Simulation summary

transition-state theory on CCSD(T)//PBE0-D3(BJ) run on gas-phase reaction TiCl4 + H2O → TiCl3(OH) + HCl (remark: not checked against measurements; the barrier from the reactants' complex may be much higher) finished: log10 of the reaction frequency per molecule (s⁻¹) in 100 Pa of co-reactant at 200 °C = -1.8, log10 of the reaction frequency per molecule (s⁻¹) in 100 Pa of co-reactant at 300 °C = -0.8, log10 of the reaction frequency per molecule (s⁻¹) in 100 Pa of co-reactant at 400 °C = -0.2
transition-state theory on PBE0-D3(BJ) run on gas-phase reaction SiF4 + H2S → SiF3(SH) + HF (remark: not checked against measurements; the barrier from the reactants' complex may be much higher) finished: log10 of the reaction frequency per molecule (s⁻¹) in 100 Pa of co-reactant at 200 °C = -13.7, log10 of the reaction frequency per molecule (s⁻¹) in 100 Pa of co-reactant at 300 °C = -10.7, log10 of the reaction frequency per molecule (s⁻¹) in 100 Pa of co-reactant at 400 °C = -8.6
transition-state theory on ωB97M-V//PBE0-D3(BJ) run on the gas-phase reaction Te(OMe)2 + NH3 → Te(NH2)(OMe) + MeOH (remark: not checked against measurements; the barrier from the reactants' complex may be much higher) finished: log10 of the reaction frequency per molecule (s⁻¹) in 100 Pa of co-reactant at 200 °C = -6.3, log10 of the reaction frequency per molecule (s⁻¹) in 100 Pa of co-reactant at 300 °C = -4.8, log10 of the reaction frequency per molecule (s⁻¹) in 100 Pa of co-reactant at 400 °C = -3.7
transition-state theory on PBE0-D3(BJ) run on gas-phase reaction Ni(acac)2 + H2 → NiH(acac) + Hacac, acac: acetylacetonato (remark: not checked against measurements; the saddle lies below the separated products; a ground state's spin is unsure; the products need a change of spin; oxidative addition wasn't searched) finished: log10 of the reaction frequency per molecule (s⁻¹) in 100 Pa of co-reactant at 200 °C = -8.1, log10 of the reaction frequency per molecule (s⁻¹) in 100 Pa of co-reactant at 300 °C = -5.9, log10 of the reaction frequency per molecule (s⁻¹) in 100 Pa of co-reactant at 400 °C = -4.3
transition-state theory on r2SCAN-D4//PBE0-D3(BJ) run on gas-phase reaction SiMe3(OEt) + NH3 → SiMe2(NH2)(OEt) + CH4 (remark: not checked against measurements; the barrier from the reactants' complex may be much higher) finished: log10 of the reaction frequency per molecule (s⁻¹) in 100 Pa of co-reactant at 200 °C = -18.3, log10 of the reaction frequency per molecule (s⁻¹) in 100 Pa of co-reactant at 300 °C = -14.7, log10 of the reaction frequency per molecule (s⁻¹) in 100 Pa of co-reactant at 400 °C = -12.1
transition-state theory on CCSD(T)//PBE0-D3(BJ) run on gas-phase reaction InMe2Cl + HF → InMeFCl + CH4 (remark: not checked against measurements; the barrier from the reactants' complex may be much higher) finished: log10 of the reaction frequency per molecule (s⁻¹) in 100 Pa of co-reactant at 200 °C = -1.1, log10 of the reaction frequency per molecule (s⁻¹) in 100 Pa of co-reactant at 300 °C = -0.3, log10 of the reaction frequency per molecule (s⁻¹) in 100 Pa of co-reactant at 400 °C = 0.2
transition-state theory on ωB97M-V//PBE0-D3(BJ) run on gas-phase reaction TiBr4 + H2S → TiBr3(SH) + HBr (remark: not checked against measurements; the barrier from the reactants' complex may be much higher) finished: log10 of the reaction frequency per molecule (s⁻¹) in 100 Pa of co-reactant at 200 °C = -7.2, log10 of the reaction frequency per molecule (s⁻¹) in 100 Pa of co-reactant at 300 °C = -5.3, log10 of the reaction frequency per molecule (s⁻¹) in 100 Pa of co-reactant at 400 °C = -4.0
transition-state theory on ωB97M-V//PBE0-D3(BJ) run on gas-phase reaction TiCp(OMe)3 + NH3 → TiCp(NH2)(OMe)2 + MeOH (remark: not checked against measurements; the barrier from the reactants' complex may be much higher) finished: log10 of the reaction frequency per molecule (s⁻¹) in 100 Pa of co-reactant at 200 °C = -6.3, log10 of the reaction frequency per molecule (s⁻¹) in 100 Pa of co-reactant at 300 °C = -4.8, log10 of the reaction frequency per molecule (s⁻¹) in 100 Pa of co-reactant at 400 °C = -3.8
transition-state theory on ωB97M(2)//PBE0-D3(BJ) run on gas-phase reaction HfCp2Me2 + NH3 → HfCpMe2(NH2) + CpH (remark: not checked against measurements; the barrier from the reactants' complex may be much higher) finished: log10 of the reaction frequency per molecule (s⁻¹) in 100 Pa of co-reactant at 200 °C = -14.5, log10 of the reaction frequency per molecule (s⁻¹) in 100 Pa of co-reactant at 300 °C = -11.5, log10 of the reaction frequency per molecule (s⁻¹) in 100 Pa of co-reactant at 400 °C = -9.3
transition-state theory on ωB97M(2)//PBE0-D3(BJ) run on gas-phase reaction Te(tBu)2 + HF → Te(tBu)F + isobutane (remark: not checked against measurements; the barrier from the reactants' complex may be much higher) finished: log10 of the reaction frequency per molecule (s⁻¹) in 100 Pa of co-reactant at 200 °C = -19.7, log10 of the reaction frequency per molecule (s⁻¹) in 100 Pa of co-reactant at 300 °C = -15.7, log10 of the reaction frequency per molecule (s⁻¹) in 100 Pa of co-reactant at 400 °C = -12.9
transition-state theory on CCSD(T)//PBE0-D3(BJ) run on gas-phase reaction SbEt3 + NH3 → SbEt2(NH2) + C2H6 (remark: not checked against measurements; the barrier from the reactants' complex may be much higher) finished: log10 of the reaction frequency per molecule (s⁻¹) in 100 Pa of co-reactant at 200 °C = -20.4, log10 of the reaction frequency per molecule (s⁻¹) in 100 Pa of co-reactant at 300 °C = -16.3, log10 of the reaction frequency per molecule (s⁻¹) in 100 Pa of co-reactant at 400 °C = -13.5
transition-state theory on ωB97M-V//PBE0-D3(BJ) run on gas-phase reaction ZrCp2Cl2 + NH3 → ZrCpCl2(NH2) + CpH (remark: not checked against measurements; the barrier from the reactants' complex may be much higher) finished: log10 of the reaction frequency per molecule (s⁻¹) in 100 Pa of co-reactant at 200 °C = -13.5, log10 of the reaction frequency per molecule (s⁻¹) in 100 Pa of co-reactant at 300 °C = -10.7, log10 of the reaction frequency per molecule (s⁻¹) in 100 Pa of co-reactant at 400 °C = -8.7
transition-state theory on CCSD(T)//PBE0-D3(BJ) run on gas-phase reaction SiMe3(OEt) + HF → SiMe3F + EtOH (remark: not checked against measurements; the barrier from the reactants' complex may be much higher) finished: log10 of the reaction frequency per molecule (s⁻¹) in 100 Pa of co-reactant at 200 °C = -6.3, log10 of the reaction frequency per molecule (s⁻¹) in 100 Pa of co-reactant at 300 °C = -4.8, log10 of the reaction frequency per molecule (s⁻¹) in 100 Pa of co-reactant at 400 °C = -3.8
transition-state theory on CCSD(T)//PBE0-D3(BJ) run on gas-phase reaction Ta(OMe)5 + SiH4 → TaH(OMe)4 + SiH3(OMe) (remark: not checked against measurements; the saddle lies below the separated products) finished: log10 of the reaction frequency per molecule (s⁻¹) in 100 Pa of co-reactant at 200 °C = -1.8, log10 of the reaction frequency per molecule (s⁻¹) in 100 Pa of co-reactant at 300 °C = -1.2, log10 of the reaction frequency per molecule (s⁻¹) in 100 Pa of co-reactant at 400 °C = -0.8
transition-state theory on PBE0-D3(BJ) run on gas-phase reaction Mo(MeCp)(CO)2(NO) + H2 → MoH(CO)2(NO) + MeCpH (remark: not checked against measurements; the saddle lies below the separated products; oxidative addition wasn't searched) finished: log10 of the reaction frequency per molecule (s⁻¹) in 100 Pa of co-reactant at 200 °C = -22.9, log10 of the reaction frequency per molecule (s⁻¹) in 100 Pa of co-reactant at 300 °C = -17.1, log10 of the reaction frequency per molecule (s⁻¹) in 100 Pa of co-reactant at 400 °C = -13.0
transition-state theory on CCSD(T)//PBE0-D3(BJ) run on gas-phase reaction Te(iPr)2 + H2O → Te(iPr)(OH) + C3H8 (remark: not checked against measurements; the barrier from the reactants' complex may be much higher) finished: log10 of the reaction frequency per molecule (s⁻¹) in 100 Pa of co-reactant at 200 °C = -25.4, log10 of the reaction frequency per molecule (s⁻¹) in 100 Pa of co-reactant at 300 °C = -20.4, log10 of the reaction frequency per molecule (s⁻¹) in 100 Pa of co-reactant at 400 °C = -17.0
transition-state theory on r2SCAN-D4//PBE0-D3(BJ) run on the gas-phase reaction Ta(NtBu)(NEtMe)3 + H2 → Ta(NtBu)H(NEtMe)2 + HNEtMe (remark: not checked against measurements) finished: log10 of the reaction frequency per molecule (s⁻¹) in 100 Pa of co-reactant at 200 °C = -6.9, log10 of the reaction frequency per molecule (s⁻¹) in 100 Pa of co-reactant at 300 °C = -5.1, log10 of the reaction frequency per molecule (s⁻¹) in 100 Pa of co-reactant at 400 °C = -3.8
transition-state theory on r2SCAN-D4//PBE0-D3(BJ) run on gas-phase reaction Mg(EtCp)2 + HF → Mg(EtCp)F + EtCpH (remark: not checked against measurements; the saddle lies below the separated products; the reactants first form a complex; the barrier from the reactants' complex may be much higher) finished: log10 of the reaction frequency per molecule (s⁻¹) in 100 Pa of co-reactant at 400 °C = 6.6
transition-state theory on ωB97M(2)//ωB97M-V run on gas-phase reaction SrCp2 + NH3 → SrCp(NH2) + CpH (remark: not checked against measurements; the saddle lies below the separated products; the barrier from the reactants' complex may be much higher) finished: log10 of the reaction frequency per molecule (s⁻¹) in 100 Pa of co-reactant at 200 °C = -9.3, log10 of the reaction frequency per molecule (s⁻¹) in 100 Pa of co-reactant at 300 °C = -6.2, log10 of the reaction frequency per molecule (s⁻¹) in 100 Pa of co-reactant at 400 °C = -4.7
transition-state theory on ωB97M-V//PBE0-D3(BJ) run on gas-phase reaction Rh(allyl)3 + H2 → Rh(allyl)2H + propene (remark: not checked against measurements; oxidative addition wasn't searched) finished: log10 of the reaction frequency per molecule (s⁻¹) in 100 Pa of co-reactant at 200 °C = -7.0, log10 of the reaction frequency per molecule (s⁻¹) in 100 Pa of co-reactant at 300 °C = -5.1, log10 of the reaction frequency per molecule (s⁻¹) in 100 Pa of co-reactant at 400 °C = -3.7
transition-state theory on ωB97M-V//PBE0-D3(BJ) run on gas-phase reaction Al(Me-amd)3 + H2O → Al(OH)(Me-amd)2 + HMe-amd, Me-amd: N,N'-dimethylacetamidinato (remark: not checked against measurements; the saddle lies below the separated products; the reactants first form a complex; the barrier from the reactants' complex may be much higher) finished: log10 of the reaction frequency per molecule (s⁻¹) in 100 Pa of co-reactant at 200 °C = 2.3, log10 of the reaction frequency per molecule (s⁻¹) in 100 Pa of co-reactant at 300 °C = 2.0, log10 of the reaction frequency per molecule (s⁻¹) in 100 Pa of co-reactant at 400 °C = 1.8
transition-state theory on ωB97M(2)//PBE0-D3(BJ) run on gas-phase reaction AlHMe2 + NH3 → AlHMe(NH2) + CH4 (remark: not checked against measurements; the barrier from the reactants' complex may be much higher) finished: log10 of the reaction frequency per molecule (s⁻¹) in 100 Pa of co-reactant at 200 °C = -0.2, log10 of the reaction frequency per molecule (s⁻¹) in 100 Pa of co-reactant at 300 °C = 0.3, log10 of the reaction frequency per molecule (s⁻¹) in 100 Pa of co-reactant at 400 °C = 0.7
transition-state theory on CCSD(T)//PBE0-D3(BJ) run on gas-phase reaction Sn(iPr)(NMe2)3 + H2O → Sn(iPr)(NMe2)2(OH) + HNMe2 (remark: not checked against measurements; the reactants first form a complex; the barrier from the reactants' complex may be much higher) finished: log10 of the reaction frequency per molecule (s⁻¹) in 100 Pa of co-reactant at 200 °C = 1.4, log10 of the reaction frequency per molecule (s⁻¹) in 100 Pa of co-reactant at 300 °C = 1.6, log10 of the reaction frequency per molecule (s⁻¹) in 100 Pa of co-reactant at 400 °C = 1.7
transition-state theory on PBE0-D3(BJ) run on gas-phase reaction TaF5 + H2 → TaHF4 + HF (remark: not checked against measurements; the saddle lies below the separated products) finished: log10 of the reaction frequency per molecule (s⁻¹) in 100 Pa of co-reactant at 200 °C = -11.2, log10 of the reaction frequency per molecule (s⁻¹) in 100 Pa of co-reactant at 300 °C = -8.5, log10 of the reaction frequency per molecule (s⁻¹) in 100 Pa of co-reactant at 400 °C = -6.6
transition-state theory on CCSD(T)//PBE0-D3(BJ) run on gas-phase reaction AlEt2Cl + HF → AlEt2F + HCl (remark: not checked against measurements; the saddle lies below the separated products; the reactants first form a complex; the barrier from the reactants' complex may be much higher) finished: log10 of the reaction frequency per molecule (s⁻¹) in 100 Pa of co-reactant at 200 °C = 5.8, log10 of the reaction frequency per molecule (s⁻¹) in 100 Pa of co-reactant at 300 °C = 5.2, log10 of the reaction frequency per molecule (s⁻¹) in 100 Pa of co-reactant at 400 °C = 4.8
transition-state theory on ωB97M(2)//PBE0-D3(BJ) run on gas-phase reaction V(OiPr)4 + NH3 → V(NH2)(OiPr)3 + iPrOH (remark: not checked against measurements; the barrier from the reactants' complex may be much higher) finished: log10 of the reaction frequency per molecule (s⁻¹) in 100 Pa of co-reactant at 200 °C = -6.1, log10 of the reaction frequency per molecule (s⁻¹) in 100 Pa of co-reactant at 300 °C = -4.7, log10 of the reaction frequency per molecule (s⁻¹) in 100 Pa of co-reactant at 400 °C = -3.7
transition-state theory on ωB97M(2)//PBE0-D3(BJ) run on gas-phase reaction Al(OMe)3 + NH3 → Al(NH2)(OMe)2 + MeOH (remark: not checked against measurements; the saddle lies below the separated products; the reactants first form a complex; the barrier from the reactants' complex may be much higher) finished: log10 of the reaction frequency per molecule (s⁻¹) in 100 Pa of co-reactant at 200 °C = 3.7, log10 of the reaction frequency per molecule (s⁻¹) in 100 Pa of co-reactant at 300 °C = 4.6, log10 of the reaction frequency per molecule (s⁻¹) in 100 Pa of co-reactant at 400 °C = 4.7
transition-state theory on r2SCAN-D4//PBE0-D3(BJ) run on gas-phase reaction Zn(OtBu)2 + NH3 → Zn(NH2)(OtBu) + tBuOH (remark: not checked against measurements; the saddle lies below the separated products; the reactants first form a complex; the barrier from the reactants' complex may be much higher) finished: log10 of the reaction frequency per molecule (s⁻¹) in 100 Pa of co-reactant at 200 °C = 2.7, log10 of the reaction frequency per molecule (s⁻¹) in 100 Pa of co-reactant at 300 °C = 2.6, log10 of the reaction frequency per molecule (s⁻¹) in 100 Pa of co-reactant at 400 °C = 2.5
transition-state theory on PBE0-D3(BJ) run on the gas-phase reaction W(NEt2)6 + H2O → W(NEt2)5(OH) + HNEt2 (remark: not checked against measurements; the barrier from the reactants' complex may be much higher) finished: log10 of the reaction frequency per molecule (s⁻¹) in 100 Pa of co-reactant at 200 °C = -24.4, log10 of the reaction frequency per molecule (s⁻¹) in 100 Pa of co-reactant at 300 °C = -19.8, log10 of the reaction frequency per molecule (s⁻¹) in 100 Pa of co-reactant at 400 °C = -16.6
transition-state theory on ωB97M(2)//PBE0-D3(BJ) run on the gas-phase reaction La(iPrCp)3 + HF → La(iPrCp)2F + iPrCpH (remark: not checked against measurements; the saddle lies below the separated products; the reactants first form a complex; the barrier from the reactants' complex may be much higher) finished: log10 of the reaction frequency per molecule (s⁻¹) in 100 Pa of co-reactant at 200 °C = 4.1, log10 of the reaction frequency per molecule (s⁻¹) in 100 Pa of co-reactant at 300 °C = 3.9, log10 of the reaction frequency per molecule (s⁻¹) in 100 Pa of co-reactant at 400 °C = 3.7
transition-state theory on ωB97M-V//PBE0-D3(BJ) run on gas-phase reaction SiH2(NHtBu)2 + NH3 → SiH(NH2)(NHtBu)2 + H2 (remark: not checked against measurements; the barrier from the reactants' complex may be much higher) finished: log10 of the reaction frequency per molecule (s⁻¹) in 100 Pa of co-reactant at 200 °C = -13.5, log10 of the reaction frequency per molecule (s⁻¹) in 100 Pa of co-reactant at 300 °C = -10.9, log10 of the reaction frequency per molecule (s⁻¹) in 100 Pa of co-reactant at 400 °C = -9.0
transition-state theory on ωB97M(2)//PBE0-D3(BJ) run on the gas-phase reaction ZrI4 + HF → ZrFI3 + HI (remark: not checked against measurements; the barrier from the reactants' complex may be much higher) finished: log10 of the reaction frequency per molecule (s⁻¹) in 100 Pa of co-reactant at 200 °C = 1.7, log10 of the reaction frequency per molecule (s⁻¹) in 100 Pa of co-reactant at 300 °C = 2.1, log10 of the reaction frequency per molecule (s⁻¹) in 100 Pa of co-reactant at 400 °C = 2.3